First-principles data

beta-Ga2O3 (C2/m), Ca on Ga's site next to a vacancy of O, charge +2, spin 1/2, on the Ga site with 4 O at a mean 1.84 Å and the O site with 3 Ga at a mean 1.91 Å, about C1 symmetry, nucleus: Ga with 4 O at 1.83 to 1.86 Å, 3.36 Å from the atom with the most spin by hybrid DFT (HSE06) → nuclear quadrupole coupling constant (NQCC) of gallium-69 16.0 MHz, EFG asymmetry parameter η 0.73, N↑ − N↓ in the atom's Voronoi cell -0.002 electrons, s contribution to the site's PAW-sphere spin magnetisation -0.001 electrons, net p-electron spin within the atom's projector augmented-wave sphere -0.001 electrons, d-orbital spin population in the atom's PAW sphere 0.001 electrons
[TaO(C2H4NO2)2(OH)2]⁻ anion in water, pentagonal bipyramidal, singlet, ligand bound by 2 amine N and 2 carboxyl O; ligand, in any protonation state: glycinate by B3LYP-D4/C-PCM with no outer waters → maximum harmonic frequency ω_max 3815 cm-1
Si(100)-(2×1), with one NH2 and one H on each dimer, and every NH2 on the same side of the row, Cl atom (bonded to Ta; one of 5 alike) of intact adsorbed TaCl5, coverage 0.85 per nm² by PBEsol ΔSCF on r²SCAN+rVV10 geometries (remark: not checked against measurements; less sure, as electrons probably drifted into a level that the hole pulls down) → core-level Cl 2p3/2 binding-energy shift relative to Cl bonded to Ta in gaseous TaCl5, a mean over 5 such atoms -2.59 eV
gaseous ZrCl4(PMe3), name: tetrachloro(trimethylphosphine)zirconium by G0W0@ωB97X-D3(BJ)//ωB97X-D3(BJ) (remark: not checked against measurements) → binding energy of occupied level 19, counted from the highest, with levels of like energy grouped 38.2 eV